compound; space group; case; theory; remark; result
h-BN; P63/mmc; +1.2% uniaxial strain along [1-100]; DFT (LDA); -; "energy relative to the unstrained cell 3.263 meV/atom; uniaxial stress, positive in tension 10.23 GPa"
TiVO4; -; sheet, +1.5% uniaxial strain in its plane, at right angles to a shortest lattice vector; CHGNet 0.3.0 (machine-learned potential); -; "energy relative to the unstrained cell 1.402 meV/atom; uniaxial stress, positive in tension 1.133 N/m"
Mg3Li2Au; P-3m1; +0.75% biaxial strain in the (10-10) plane; PET-OMat-S (machine-learned potential); -; "energy relative to the unstrained cell 0.503 meV/atom; mean in-plane stress, positive in tension 0.593 GPa"
Li2NiW2O8; P-1; -1.5% biaxial strain in the (010) plane, other dimensions held; MACE-MPA-0 (machine-learned potential); -; "energy relative to the unstrained cell 3.758 meV/atom; mean in-plane stress, positive in tension -3.753 GPa"
ordered Mg0.5Zn0.5O; Pmn21; +0.8% biaxial strain in the (001) plane; DFT-PBE; -; "energy relative to the unstrained cell 0.952 meV/atom; mean in-plane stress, positive in tension 1.571 GPa"
HfTa4NbC6; P3m1; -2.4% uniaxial strain along [11-20]; PET-OMat-S (machine-learned potential); -; "energy relative to the unstrained cell 8.752 meV/atom; uniaxial stress, positive in tension -10.38 GPa"
FeCoPdCu; Pmmm; +3% biaxial strain in the (001) plane; EAM (force field); doubtful: it relaxed to a cell whose proportions differ from the given one's by over 8%; "energy relative to the unstrained cell 5.565 meV/atom; mean in-plane stress, positive in tension 1.972 GPa"
TiO2; P6222; -3% biaxial strain in the (11-20) plane; DFT-PBEsol; -; "energy relative to the unstrained cell 9.712 meV/atom; mean in-plane stress, positive in tension -2.444 GPa"
α-ZrSi; -; +1.5% biaxial strain in the (010) plane; PET-OMAD-S (machine-learned potential); -; "energy relative to the unstrained cell 5.831 meV/atom; mean in-plane stress, positive in tension 3.468 GPa"
ordered Cd0.5Zn0.5Te; P-4m2; +1.6% uniaxial strain along [001]; PET-MAD-S 1.6 (machine-learned potential); -; "energy relative to the unstrained cell 0.923 meV/atom; uniaxial stress, positive in tension 0.585 GPa"
alpha-LiGaO2; -; +1.2% uniaxial strain along [11-20]; DFT-PBEsol; -; "energy relative to the unstrained cell 0.988 meV/atom; uniaxial stress, positive in tension 3.275 GPa"
Zn4ZrSb2As2; P4/mmm; -3% biaxial strain in the (001) plane; DFT-PBEsol; doubtful; energy relative to the unstrained cell 16.73 meV/atom
Hg4ZnSe5; R3m; +1% biaxial strain in the (0001) plane; DFT-PBEsol; -; "energy relative to the unstrained cell 1.384 meV/atom; mean in-plane stress, positive in tension 0.837 GPa"
ordered Mg0.75Zn0.25O; Cmmm; +1% uniaxial strain along [100]; MACE-MPA-0 (machine-learned potential); -; "energy relative to the unstrained cell 0.725 meV/atom; uniaxial stress, positive in tension 2.358 GPa"
NiAs-type NiBi; P63/mmc; -1.6% biaxial strain in the (11-20) plane; MACE-MPA-0 (machine-learned potential); -; "energy relative to the unstrained cell 4.583 meV/atom; mean in-plane stress, positive in tension -2.365 GPa"
monoclinic Cu2SnS3; -; +2% biaxial strain in the (001) plane; DFT-r2SCAN; -; "energy relative to the unstrained cell 6.888 meV/atom; mean in-plane stress, positive in tension 2.705 GPa"
Co3Pt2Ni3; Pm; +3% uniaxial strain along [010]; EAM (force field); -; "energy relative to the unstrained cell 4.485 meV/atom; uniaxial stress, positive in tension 3.857 GPa"
W2Mo2S3Se5; P3m1; -1.5% biaxial strain in the (0001) plane; PET-OMat-S+D3(BJ) (machine-learned potential); -; "energy relative to the unstrained cell 6.319 meV/atom; mean in-plane stress, positive in tension -3.652 GPa"
CaSrTi2O6; Amm2; -3% biaxial strain in the (001) plane; r²SCAN+D3(BJ)-ATM; -; "energy relative to the unstrained cell 26.60 meV/atom; mean in-plane stress, positive in tension -12.60 GPa"
cubic CdSe; F-43m; -0.75% biaxial strain in the (111) plane; Stillinger-Weber (force field); -; "energy relative to the unstrained cell 1.116 meV/atom; mean in-plane stress, positive in tension -0.870 GPa"
InAlO3; Cm; -2% biaxial strain in the (001) plane; DFT (LDA); -; "energy relative to the unstrained cell 5.515 meV/atom; mean in-plane stress, positive in tension -3.591 GPa"
SnSi5C2Ge4; Cm; +1.6% uniaxial strain along [100]; PET-MAD-S 1.6 (machine-learned potential); -; "energy relative to the unstrained cell 1.820 meV/atom; uniaxial stress, positive in tension 2.041 GPa"
cubic TiS2; -; +2.25% biaxial strain in the (001) plane; DFT-PBE; -; "energy relative to the unstrained cell 4.187 meV/atom; mean in-plane stress, positive in tension 1.600 GPa"
ordered WS0.75Se1.25; Pm; +1.2% shear strain between [010] and [001]; MACE-MPA-0+D3(BJ) (machine-learned potential); -; "energy relative to the unstrained cell 0.152 meV/atom; shear stress 0.200 GPa"